First-principles data

transition-state theory on r2SCAN+rVV10 predicts that the ligand transfer F* + Hacac → acac* + HF, which hands acac to a top In atom (originally bonded to 6 F) on InF3(01-12) (1.17 nm² cell) (remark: this method missed its lab check on barriers; the barrier may be largely the molecule's release from another site; the products lie above the transition state) has a log10 of the unimolecular rate constant in s⁻¹ at 150 °C, adsorbed state to transition state of 5.0, a log10 of the unimolecular rate constant in s⁻¹ at 250 °C, adsorbed state to transition state of 6.6 and a log10 of the unimolecular rate constant in s⁻¹ at 350 °C, adsorbed state to transition state of 7.7. r2SCAN predicts that Mg on Ga's site next to interstitial H in wurtzite GaN [P63mc] (charge 0, Cs symmetry, local vibrational mode: the highest of 4, mainly a stretch of N-H) has a ν$_{anh}$(0→1) of the uncoupled mode of 3154 cm-1, a first overtone ν$_{02}$ (anharmonic) of 6143 cm-1, an anharmonic fundamental ν$_{01}$ after H → D isotopic substitution of 2335 cm-1, a frequency ratio r = ω_H/ω$_{D}$ including anharmonicity of 1.351 and a percentage change in wavenumber from harmonic to anharmonic of -4.8 %. rev-vdW-DF2 with spin-orbit coupling predicts that a 5-layer stack of WS2 in AbA CaC AbA BcB CaC stacking (sites lettered from the bottom, anions in capitals) (remark: not checked against measurements) has a site-averaged electrostatic potential difference φ_2 − φ_1 (layers indexed bottom to top) of 68.0 mV, a site-averaged electrostatic potential difference φ_3 − φ_2 (layers indexed bottom to top) of -60.1 mV, a site-averaged electrostatic potential difference φ_4 − φ_3 (layers indexed bottom to top) of -60.8 mV and a site-averaged electrostatic potential difference φ_5 − φ_4 (layers indexed bottom to top) of -68.5 mV. LAK predicts that NaCu$_{4}$Sb$_{2}$ (sodium copper antimonide) [R$\bar{3}$m] (r2SCAN lattice parameters and atomic positions) has a G/A (ballistic) across (0001) of 0.0421 ×10¹⁵ S/m², a G/A (ballistic) across (10$\bar{1}$0) of 0.460 ×10¹⁵ S/m², a G/A (ballistic) across (11$\bar{2}$0) of 0.438 ×10¹⁵ S/m² and a G/A (ballistic) across (10$\bar{1}$1) of 0.456 ×10¹⁵ S/m².